Calculated properties

Task: estimate the WC result for niobium monophosphide (NbP) [F-43m] (remark: doubtful: it includes the strain energy of another functional's geometry).
Answer: E − E(I41md) 1054 meV/atom